According to PBEsol, rhombohedral Ir3 Ti1 (R-3m, rhombohedral) has a C33 of 671.3 GPa, a C44 of 160.5 GPa, a Hill-averaged Poisson ratio of 0.264, a longitudinal wave speed cL in a polycrystal of 5.592 km/s, a transverse sound velocity vt of the polycrystalline aggregate of 3.168 km/s and a Debye temperature (elastic) of 434.2 K. At the PET-OMat-S (machine-learned potential) level, trigonal Au1 Ni3 Sn2 (P-3m1, trigonal) shows an isotropic shear modulus μ (Hill approximation) of 33.39 GPa, an aggregate Young's modulus Y (VRH) of 92.38 GPa, a C11 of 199.9 GPa, a C12 of 122.3 GPa, a C13 of 90.62 GPa and a C33 of 187.1 GPa. At the PBEsol+D3(BJ) level, rhombohedral As2 Be3 H3 Sb1 Sr3 (R3, rhombohedral) (remark: doubtful: it includes the strain energy of another functional's geometry) shows a heat of formation of -0.73 eV/atom. At the PBEsol+D3(BJ) level, trigonal Cd2 Pb1 S1 Te2 (P3m1, trigonal) shows a heat of formation of -0.25 eV/atom.